Simulation summary

| Crystal | Symmetry | System | Functional | Result |
|---|---|---|---|---|
| Y2CN2O2 | #194 | - | HSE06 hybrid DFT | lattice constant a 3.706 Å; lattice constant c 16.32 Å |
| orthorhombic ZnGeN2 | #33 | substitutional silver impurity at the zinc site, site fraction 1/8 | r2SCAN meta-GGA | lattice constant a 5.442 Å; lattice constant b 6.507 Å; lattice constant c 5.216 Å; mean distance from the doped site to its 4 nearest neighbours 2.221 Å; change in volume per atom 1.741 % |
| Au3Rb2CsAs2 | #166 | - | r2SCAN meta-GGA | lattice constant a 6.436 Å; lattice constant c 20.82 Å |
| CuYSi | #129 | substitutional indium impurity at the silicon site, site fraction 1/8 | r2SCAN meta-GGA | lattice constant a 4.139 Å; lattice constant c 6.598 Å; mean distance from the doped site to its 4 nearest neighbours 2.683 Å; change in volume per atom 2.707 % |
| TaTi3N | #221 | - | r2SCAN meta-GGA | lattice constant a 4.163 Å; density 7.791 g/cm³; mean distance to the nearest neighbour 2.254 Å; mean distance from Ti to its 2 nearest neighbours 2.082 Å |
| Au2Nb3 | #139 | substitutional lithium impurity at the gold site, site fraction 1/10 | r2SCAN meta-GGA | lattice constant a 3.384 Å; lattice constant c 15.34 Å; mean distance from the doped site to its 14 nearest neighbours 3.008 Å; change in volume per atom -0.727 % |
| In5Ga3As4Sb4 | P1 | - | r2SCAN meta-GGA | lattice constant a 4.354 Å; lattice constant b 7.579 Å; lattice constant c 14.94 Å |
| MgZr4Rh5 | P4/mmm | - | r2SCAN meta-GGA | lattice constant a 3.259 Å; lattice constant c 16.18 Å; density 8.730 g/cm³; mean distance to the nearest neighbour 2.798 Å; shortest distance between two atoms 2.752 Å |
| Sb2AsS2 | #12 | substitutional gallium impurity at the arsenic site, 25% Ga doping | r²SCAN+rVV10 | lattice constant a 10.97 Å; lattice constant b 4.017 Å; lattice constant c 12.48 Å; mean distance from the doped site to its 3 nearest neighbours 2.557 Å; change in volume per atom 1.765 % |
| Al2Ni3PdHf2 | #115 | substitutional manganese impurity at the nickel site (site 2 of 3), site fraction 1/12 | r2SCAN meta-GGA | lattice constant a 4.325 Å; lattice constant c 6.179 Å; mean distance from the doped site to its 8 nearest neighbours 2.617 Å; change in volume per atom -0.034 % |
| PtLuAs | #194 | substitutional silicon impurity at the arsenic site, 8.33% Si doping | r2SCAN meta-GGA | lattice constant a 4.225 Å; lattice constant c 14.96 Å; mean distance from the doped site to its 3 nearest neighbours 2.382 Å; change in volume per atom -0.171 % |
| InTi2N MAX phase | - | substitutional cadmium impurity at the indium site, site fraction 1/8 | r2SCAN meta-GGA | lattice constant a 3.074 Å; lattice constant c 13.99 Å; mean distance from the doped site to its 12 nearest neighbours 3.028 Å; change in volume per atom 0.053 % |
| ZnNi2Mn | #123 | substitutional molybdenum impurity at the manganese site, site fraction 1/8 | DFT (PBEsol) | lattice constant a 3.780 Å; lattice constant c 3.276 Å; mean distance from the doped site to its 12 nearest neighbours 2.573 Å; change in volume per atom 0.912 % |
| AlGaCl4 | #14 | - | r²SCAN+rVV10 | lattice constant a 7.113 Å; lattice constant b 9.399 Å; lattice constant c 11.77 Å; β of the conventional cell 127.1 ° |
| AuPt2 | #139 | - | DFT (PBEsol) | lattice constant a 2.801 Å; lattice constant c 11.97 Å; density 20.75 g/cm³; mean distance to the nearest neighbour 2.769 Å; shortest distance between two atoms 2.753 Å |
| TiHfP | #157 | - | r2SCAN meta-GGA | lattice constant a 6.773 Å; lattice constant c 3.623 Å |